DFT results

amorphous InGaZnO4 with 6.9 OH per nm², reaction O-H* + SiCl4 → O-SiCl3* + HCl (first ligand exchange), 1.16 nm² cell
functional: transition-state theory on HSE06-D3(BJ)//r²SCAN+rVV10
remark: r2SCAN+rVV10 missed its lab check on barriers; a higher saddle may lie on the way; one patch of a glass that a learned potential made
log10 of the pseudo-first-order rate constant (s⁻¹) for reaction of a free site with the gas at 1 Torr and 300 °C: 4.1
log10 of the pseudo-first-order rate constant (s⁻¹) for reaction of a free site with the gas at 1 Torr and 400 °C: 3.6
base-10 logarithm of the forward reaction rate constant (s⁻¹) from the adsorbed complex at 100 °C: 3.4
base-10 logarithm of the forward reaction rate constant (s⁻¹) from the adsorbed complex at 200 °C: 5.7
base-10 logarithm of the forward reaction rate constant (s⁻¹) from the adsorbed complex at 300 °C: 7.2
base-10 logarithm of the forward reaction rate constant (s⁻¹) from the adsorbed complex at 400 °C: 8.2

(100)-oriented Si₀.₅Ge₀.₅ with a 2×1 surface whose dimer atoms each carry one H, etch step Cl2(g) → Cl (on a further Ge) + Cl (on a further Si), with the surface's Si-Ge parted (the first reaction of Cl2 near the Ge-Si back bond of (*Ge)(*Si)(*SiH)GeH), at a site with one Ge that starts bonded to H at 1.54, Si at 2.40, Si at 2.46 and Ge at 2.44 Å, 1.22 nm² cell
functional: HSE06-D3(BJ)//r²SCAN+rVV10
remark: its k-points omit Γ, so the gap may be too wide; one random arrangement of the alloy
calculated electronic gap of the starting thin slab model, counting surface states: 2.07 eV
energy of the highest occupied state of the initial slab, referenced to vacuum: -5.24 eV
pre-reaction lowest unoccupied energy level of the slab with respect to vacuum: -3.17 eV
calculated E_g of the thin slab at the TS, surface states included: 1.27 eV
calculated band gap of the thin slab with adsorbed products, including surface states: 2.09 eV

BH₂/Ir(111) with 1.9 acac nm⁻² preadsorbed, 1.61 nm² cell, acac: acetylacetonate
functional: rev-vdW-DF2
remark: this method missed its lab check on clean surfaces; the clean surface's cell may differ in width
change in adsorption energy relative to the clean surface (positive = weaker binding): 0.10 eV

zinc-blende GaAs [No. 216], Ta(Ga) center, defects of charge +2 at 1 × 10²⁰ cm⁻³, no scattering by free electrons or holes
functional: r²SCAN + T-matrix and Boltzmann transport
remark: this method missed its lab check on dopants that give free carriers; the defect's scattering is probably a little low
lattice thermal conductivity at room temperature with a boundary scattering length of 20 nm: 4.96 W/mK
lattice thermal conductivity at room temperature with a boundary scattering length of 100 nm: 8.92 W/mK
lattice thermal conductivity at room temperature with a boundary scattering length of 1000 nm: 14.3 W/mK

the aqueous equilibrium [Ba(H2O)9]²⁺ + Cl⁻ ⇌ [BaCl(H2O)7]⁺ + 2 H2O
functional: r²SCAN-D4/SMD//B3LYP-D4 with no outer waters
remark: the same calculation in ωB97M-V/SMD missed its lab check; the method's mean absolute error on like measurements is 10.1 log units
log10 of the association constant at 25 °C: 5.6

bare Al(111), C atom (in C12H10Co2O6; bonded to H, C and 2 Co) of reacted dicobalt hexacarbonyl tert-butylacetylene (rearranged), coverage 0.91 per nm²
functional: PBEsol ΔSCF on r²SCAN+rVV10 geometries
remark: its lab check passed, but had no case like this; other products may be lower; a charge-transfer final state, so the main line may lie higher
C 1s core-level binding energy (CLBE, Fermi-level reference, aligned to one measured peak): 284.17 eV

elementary step CH₃OH(ad) → CH₃O(ad) + H(ad) on acac-modified Ru(101̄5) (ligand density 1.8 nm⁻²), 1.69 nm² cell, acac: acetylacetonate
functional: optB88-vdW//rev-vdW-DF2
remark: the same calculation in rev-vdW-DF2 missed its lab check on clean surfaces' barriers; the barrier may be too high, as the path starts above the reactants' lowest state
activation barrier relative to the adsorbed reactant: 1.16 eV
reverse barrier height, E_b,rev, from products at infinite separation on the surface: 1.72 eV

glassy Si₄O₅N₂, reaction Si-N + HCl → Si-Cl + H-N of one molecule with one Si-N bond, a single 1.73 Å bond taken as typical, Si under attack has 2 Si–O and 2 Si–N bonds, leaving N bridges 3 Si with angles of 107° and 129° to the attacked bond
functional: transition-state theory on r²SCAN+rVV10
remark: not checked against measurements; a learned potential made the glass; the attacked bond doesn't fully break; no tunnelling or back reaction
lg A at 900 °C (prefactor A in s⁻¹, incl. ZPVE contribution): 11.9

tetragonal SrTiO₃ [No. 140], Ru(Ti) center, charge +1, spin 3/2, about C1 symmetry, nucleus: Ti with 6 O at 1.87 to 2.04 Å, 3.93 Å from the atom with the most spin, mean of 3 alike
functional: DD-PBE0 on HSE06 geometries
remark: hardly checked against measurements for such a metal; some of the distortion may be the host's own
⁴⁷Ti isotropic hyperfine coupling constant: 0.52 MHz
dipolar hyperfine constant T for ⁴⁷Ti (A∥ = a_iso + 2T): -0.03 MHz

interstitial N in the subsurface of Co/Si-terminated CoSi(100), weakest-bound N at 10.3 atoms/nm² (8/cell), most stable subsurface site at depth ≤ 2.15 Å, others still adsorbed
functional: BEEF-vdW on rescaled rev-vdW-DF2 geometries
remark: the same calculation in rev-vdW-DF2 missed its lab check on pure metals; metastable, as a structure with a displaced host atom lies lower; reference state: metastable, as a structure with another adatom moved lies over 1 eV lower
ΔE relative to on-surface N: -0.35 eV

gaseous cyclo[C(CO)CHCHCHCH], 10 Pa in 100 Pa of N2
functional: unimolecular rate theory on r²SCAN-D4//PBE0-D3(BJ)
remark: the same calculation in ωB97M-V missed its lab check on main-group rates; faster routes may be missing; the fastest channel needs a change of spin, so may be far slower
upper bound on the total one-step unimolecular decomposition rate constant, as log10(k/s⁻¹), at 100 °C: -26.0
upper bound on the total one-step unimolecular decomposition rate constant, as log10(k/s⁻¹), at 200 °C: -16.5
upper bound on the total one-step unimolecular decomposition rate constant, as log10(k/s⁻¹), at 300 °C: -10.4
upper bound on the total one-step unimolecular decomposition rate constant, as log10(k/s⁻¹), at 400 °C: -6.2

monoclinic HfO2 [P21/c], Nb on Hf's site next to interstitial N, charge -1, spin 1/2, about C1 symmetry, nucleus: Hf with 7 O at 2.05 to 2.24 Å, 4.09 Å from the atom with the most spin
functional: DD-PBE0 on HSE06 geometries
remark: this charge is never the stable one
atomic spin population (Voronoi partitioning): 0.003 electrons